Simulation summary

Calculations on Au3Ag3Mg10 (P-62m) with r²SCAN yield an electrons per atom (filled shells, Ag 4d) of 9.9, a band centre from the Fermi level (filled shells, Ag 4d) of -5.47 eV, an electrons per atom (filled shells, Au 5d) of 9.8 and a band centre from the Fermi level (filled shells, Au 5d) of -5.08 eV.

Calculations on Cu6InO8 (Fm-3m) with r²SCAN yield an electrons per atom (filled shells, Cu 3d) of 9.2, a band centre from the Fermi level (filled shells, Cu 3d) of -3.04 eV, an electrons per atom (filled shells, In 5s) of 0.6, a band centre from the Fermi level (filled shells, In 5s) of -5.61 eV, an electrons per atom (filled shells, In 5p) of 0.7 and a band centre from the Fermi level (filled shells, In 5p) of -4.51 eV.

Calculations on Cu2AsTe4 (P-42m) with r2SCAN+rVV10 yield an electrons per atom (filled shells, Te 5s) of 1.9, a band centre from the Fermi level (filled shells, Te 5s) of -11.28 eV, an electrons per atom (filled shells, Te 5p) of 4.3 and a band centre from the Fermi level (filled shells, Te 5p) of -2.89 eV.

Calculations on Mn2ZrMgGe2 (P4mm) with r²SCAN yield an electrons per atom (filled shells, Ge 4p) of 3.6 and a band centre from the Fermi level (filled shells, Ge 4p) of -3.05 eV.

Calculations on C10H10AgBF4N4S (P2_12_12) with r2SCAN+rVV10 yield an electrons per atom (filled shells, Ag 4d) of 9.9, a band centre from the valence band top (filled shells, Ag 4d) of -1.48 eV, an electrons per atom (filled shells, B 2p) of 0.8, a band centre from the valence band top (filled shells, B 2p) of -6.48 eV, an electrons per atom (filled shells, C 2p) of 2.6 and a band centre from the valence band top (filled shells, C 2p) of -5.54 eV.

With r2SCAN+rVV10, we obtain for EuSr3N2I2 (P3m1) an electrons per atom (filled shells, Eu 5d) of 1.2, a band centre from the valence band top (filled shells, Eu 5d) of -2.97 eV, an electrons per atom (filled shells, Eu 4f) of 6.9, a band centre from the valence band top (filled shells, Eu 4f) of -0.15 eV, an electrons per atom (filled shells, N 2p) of 4.6 and a band centre from the valence band top (filled shells, N 2p) of -2.20 eV.

Calculations on PbAgK2Br6 (P2_1/c) with r2SCAN+rVV10 yield an electrons per atom (filled shells, K 3p) of 6.0, a band centre from the Fermi level (filled shells, K 3p) of -12.70 eV, an electrons per atom (filled shells, Ag 4d) of 9.7, a band centre from the Fermi level (filled shells, Ag 4d) of -3.05 eV, an electrons per atom (filled shells, Pb 6s) of 1.8 and a band centre from the Fermi level (filled shells, Pb 6s) of -7.09 eV.

With r2SCAN+U, we obtain for NpAg2KCl8 (P-1) an electrons per atom (filled shells, K 3p) of 6.0, a band centre from the valence band top (filled shells, K 3p) of -12.45 eV, an electrons per atom (filled shells, Ag 4d) of 9.7, a band centre from the valence band top (filled shells, Ag 4d) of -2.59 eV, an electrons per atom (filled shells, Np 6d) of 2.1 and an electrons per atom (filled shells, Np 5f) of 3.8.

With r²SCAN, we obtain for CeOs4B4 (P42/n) an electrons per atom (filled shells, B 2p) of 2.5 and a band centre from the valence band top (filled shells, B 2p) of -4.71 eV.

Calculations on Ag3MnSc4 (P4/mmm) with r²SCAN yield an electrons per atom (filled shells, Sc 3d) of 1.9, a band centre from the Fermi level (filled shells, Sc 3d) of -1.61 eV, an electrons per atom (filled shells, Mn 3d) of 5.5, a band centre from the Fermi level (filled shells, Mn 3d) of -3.11 eV, an electrons per atom (filled shells, Ag 4d) of 9.7 and a band centre from the Fermi level (filled shells, Ag 4d) of -5.34 eV.

Calculations on Pt2NiTi3 (Cmmm) with r²SCAN yield an electrons per atom (filled shells, Ti 3d) of 2.9, a band centre from the Fermi level (filled shells, Ti 3d) of -2.08 eV, an electrons per atom (filled shells, Ni 3d) of 8.8, a band centre from the Fermi level (filled shells, Ni 3d) of -2.13 eV, an electrons per atom (filled shells, Pt 5d) of 8.9 and a band centre from the Fermi level (filled shells, Pt 5d) of -4.29 eV.

Calculations on PtCoSb6 (C2/m) with r2SCAN+rVV10 yield an electrons per atom (filled shells, Co 3d) of 8.0, a band centre from the Fermi level (filled shells, Co 3d) of -2.37 eV, an electrons per atom (filled shells, Pt 5d) of 8.9, a band centre from the Fermi level (filled shells, Pt 5d) of -4.74 eV, an electrons per atom (filled shells, Sb 5s) of 1.7 and a band centre from the Fermi level (filled shells, Sb 5s) of -9.97 eV.

With r²SCAN, we obtain for ZnRh6Cr (P4/mmm) an electrons per atom (filled shells, Cr 3d) of 4.9, a band centre from the Fermi level (filled shells, Cr 3d) of -2.38 eV, an electrons per atom (filled shells, Rh 4d) of 8.3, a band centre from the Fermi level (filled shells, Rh 4d) of -2.83 eV, an electrons per atom (filled shells, Zn 3d) of 10 and a band centre from the Fermi level (filled shells, Zn 3d) of -7.09 eV.

Calculations on Ca2Co4Ge3P (P4mm) with r²SCAN yield an electrons per atom (filled shells, Co 3d) of 8.0, a band centre from the Fermi level (filled shells, Co 3d) of -1.86 eV, an electrons per atom (filled shells, Ge 4s) of 1.5, a band centre from the Fermi level (filled shells, Ge 4s) of -9.20 eV, an electrons per atom (filled shells, Ge 4p) of 3.3 and a band centre from the Fermi level (filled shells, Ge 4p) of -3.44 eV.

With r2SCAN+rVV10, we obtain for C13H14Cl2CoN2 (P2_1/m) an electrons per atom (filled shells, N 2p) of 3.6, a band centre from the valence band top (filled shells, N 2p) of -5.53 eV, an electrons per atom (filled shells, H 1s) of 0.7, a band centre from the valence band top (filled shells, H 1s) of -6.11 eV, an electrons per atom (filled shells, Co 3d) of 7.3 and a band centre from the valence band top (filled shells, Co 3d) of -2.00 eV.

With r2SCAN+rVV10, we obtain for MnLiCs2S4 (Fddd) an electrons per atom (filled shells, Cs 5p) of 6.0, a band centre from the valence band top (filled shells, Cs 5p) of -7.79 eV, an electrons per atom (filled shells, Mn 3d) of 5.6, a band centre from the valence band top (filled shells, Mn 3d) of -2.95 eV, an electrons per atom (filled shells, S 3p) of 4.8 and a band centre from the valence band top (filled shells, S 3p) of -1.90 eV.

Calculations on CrHP2O7·7H2O (P-1) with r2SCAN+U+rVV10 yield an electrons per atom (filled shells, Cr 3d) of 4.0, a band centre from the valence band top (filled shells, Cr 3d) of -2.01 eV, an electrons per atom (filled shells, H 1s) of 0.4, a band centre from the valence band top (filled shells, H 1s) of -7.32 eV, an electrons per atom (filled shells, P 3p) of 1.1 and a band centre from the valence band top (filled shells, P 3p) of -5.78 eV.

With r2SCAN+U, we obtain for Am2FeCoO6 (P2_1/c) an electrons per atom (filled shells, Am 5f) of 6.2, a band centre from the valence band top (filled shells, Am 5f) of -1.01 eV, an electrons per atom (filled shells, O 2p) of 4.9 and a band centre from the valence band top (filled shells, O 2p) of -4.36 eV.

With r2SCAN+rVV10, we obtain for stannite ZnCu2SiTe4 an electrons per atom (filled shells, Cu 3d) of 9.8, a band centre from the valence band top (filled shells, Cu 3d) of -2.50 eV, an electrons per atom (filled shells, Zn 3d) of 10, a band centre from the valence band top (filled shells, Zn 3d) of -7.65 eV, an electrons per atom (filled shells, Si 3p) of 2.5 and an electrons per atom (filled shells, Te 5s) of 1.8.

With r2SCAN+U, we obtain for Cu2O5S (Pnnm) an electrons per atom (filled shells, Cu 3d) of 9.2, a band centre from the valence band top (filled shells, Cu 3d) of -3.35 eV, an electrons per atom (filled shells, S 3p) of 1.2, a band centre from the valence band top (filled shells, S 3p) of -7.79 eV, an electrons per atom (filled shells, O 2p) of 5.0 and a band centre from the valence band top (filled shells, O 2p) of -4.16 eV.

Calculations on Sr4Sb2O (P2_1/m) with r2SCAN+rVV10 yield an electrons per atom (filled shells, Sb 5s) of 1.8, a band centre from the valence band top (filled shells, Sb 5s) of -8.00 eV, an electrons per atom (filled shells, Sb 5p) of 4.9, a band centre from the valence band top (filled shells, Sb 5p) of -1.10 eV, an electrons per atom (filled shells, O 2p) of 5.4 and a band centre from the valence band top (filled shells, O 2p) of -3.21 eV.

Calculations on PbRhPuO6 (P-31c) with r2SCAN+U yield an electrons per atom (filled shells, Pb 6s) of 1.8, a band centre from the valence band top (filled shells, Pb 6s) of -5.68 eV, an electrons per atom (filled shells, Pb 6p) of 0.8, a band centre from the valence band top (filled shells, Pb 6p) of -4.01 eV, an electrons per atom (filled shells, Rh 4d) of 7.1 and a band centre from the valence band top (filled shells, Rh 4d) of -2.74 eV.

Calculations on V4SnO12 (C2) with r²SCAN yield an electrons per atom (filled shells, O 2p) of 4.7 and a band centre from the valence band top (filled shells, O 2p) of -2.14 eV.

Calculations on TlSbH2F8 (C2/m) with r2SCAN+rVV10 yield an electrons per atom (filled shells, Tl 6s) of 2.0, a band centre from the valence band top (filled shells, Tl 6s) of -1.03 eV, an electrons per atom (filled shells, Tl 6p) of 0.3, a band centre from the valence band top (filled shells, Tl 6p) of -3.03 eV, an electrons per atom (filled shells, Sb 5s) of 0.6 and a band centre from the valence band top (filled shells, Sb 5s) of -7.99 eV.

With r2SCAN+U, we obtain for InNiLa2O6 (P2_1/c) an electrons per atom (filled shells, In 5s) of 0.5, a band centre from the valence band top (filled shells, In 5s) of -5.70 eV, an electrons per atom (filled shells, In 5p) of 0.6, a band centre from the valence band top (filled shells, In 5p) of -3.72 eV, an electrons per atom (filled shells, O 2p) of 4.9 and a band centre from the valence band top (filled shells, O 2p) of -2.48 eV.

With r²SCAN, we obtain for ordered ScTiSb0.5As0.5 (I4mm) an electrons per atom (filled shells, Sb 5p) of 3.9, a band centre from the Fermi level (filled shells, Sb 5p) of -3.56 eV, an electrons per atom (filled shells, As 4s) of 1.6, a band centre from the Fermi level (filled shells, As 4s) of -11.71 eV, an electrons per atom (filled shells, As 4p) of 4.0 and a band centre from the Fermi level (filled shells, As 4p) of -3.76 eV.

Calculations on NiSr2H4 (Pmmn) with r²SCAN yield an electrons per atom (filled shells, Ni 3d) of 9.1, a band centre from the valence band top (filled shells, Ni 3d) of -1.25 eV, an electrons per atom (filled shells, H 1s) of 1.5 and a band centre from the valence band top (filled shells, H 1s) of -4.40 eV.

Calculations on AgK4Rb3F8 (C2/m) with r²SCAN yield an electrons per atom (filled shells, Rb 4p) of 6.0, a band centre from the valence band top (filled shells, Rb 4p) of -8.66 eV, an electrons per atom (filled shells, K 3p) of 6.0, a band centre from the valence band top (filled shells, K 3p) of -11.25 eV, an electrons per atom (filled shells, Ag 4d) of 10 and a band centre from the valence band top (filled shells, Ag 4d) of -0.89 eV.

With r2SCAN+U, we obtain for V3MnLi4O8 (C2/m) an electrons per atom (filled shells, Mn 3d) of 5.0, a band centre from the valence band top (filled shells, Mn 3d) of -4.79 eV, an electrons per atom (filled shells, V 3d) of 3.2, a band centre from the valence band top (filled shells, V 3d) of -2.67 eV, an electrons per atom (filled shells, O 2p) of 5.1 and a band centre from the valence band top (filled shells, O 2p) of -4.54 eV.

Calculations on C16H11N4O3Re (P-1) with r2SCAN+rVV10 yield an electrons per atom (filled shells, N 2p) of 3.5, a band centre from the valence band top (filled shells, N 2p) of -4.57 eV, an electrons per atom (filled shells, H 1s) of 0.7 and a band centre from the valence band top (filled shells, H 1s) of -6.42 eV.

With r²SCAN, we obtain for Y3RhIr2InSn2 (Amm2) an electrons per atom (filled shells, In 5s) of 1.1, a band centre from the Fermi level (filled shells, In 5s) of -5.99 eV, an electrons per atom (filled shells, In 5p) of 2.1, a band centre from the Fermi level (filled shells, In 5p) of -2.64 eV, an electrons per atom (filled shells, Sn 5s) of 1.3 and a band centre from the Fermi level (filled shells, Sn 5s) of -7.95 eV.

Calculations on C5H6N2O5 (P-1) with r2SCAN+rVV10 yield an electrons per atom (filled shells, C 2p) of 2.1, a band centre from the valence band top (filled shells, C 2p) of -5.83 eV, an electrons per atom (filled shells, H 1s) of 0.5, a band centre from the valence band top (filled shells, H 1s) of -7.37 eV, an electrons per atom (filled shells, O 2p) of 4.7 and a band centre from the valence band top (filled shells, O 2p) of -3.68 eV.